According to DFT-r2SCAN, an O atom (neighbours Ga at 1.84 Å (which has 4 O), Ga at 1.85 Å (3 O), In at 2.13 Å (6 O); 2.73 Å from the defect) at an O vacancy holding one H (charge +1; as H on metal; the missing O was bonded to 2 Ga and 1 Zn; nearest metals Ga at 1.8 Å, Ga at 2.1 Å, Ga at 3.2 Å, Zn at 3.4 Å and Zn at 3.4 Å) in amorphous InGaZnO_x (In/Ga/Zn molar ratio 1/1/2) (remark: not checked against measurements; a learned potential made the glass; includes a lasting rearrangement of the glass; without the cell's charged background, about 0.2 eV higher per unit of positive charge; with the core hole its sign may differ) has an initial-state O 1s binding-energy shift (relative to its element's mean in the defect-free film) of 0.13 eV and an initial-state O 1s binding-energy shift (relative to the same atom without the defect) of 0.41 eV.
According to DFT-r2SCAN, an O atom (bonded to 1 In, 1 Ga and 1 Zn; 2.87 Å from the defect) at an O vacancy holding one H (charge +1; as H on metal; the missing O was bonded to 1 In, 1 Ga and 2 Zn; nearest metals Zn at 1.8 Å, In at 2.2 Å, Zn at 2.3 Å, Zn at 3.0 Å and Ga at 3.1 Å) in amorphous InGaZnO4 (cooled at 3 K/ps) (remark: not checked against measurements; a learned potential made the glass; without the cell's charged background, about 0.2 eV higher per unit of positive charge; with the core hole its sign may differ) has an initial-state O 1s binding-energy shift (relative to its element's mean in the defect-free film) of -0.14 eV and an initial-state O 1s binding-energy shift (relative to the same atom without the defect) of 0.13 eV.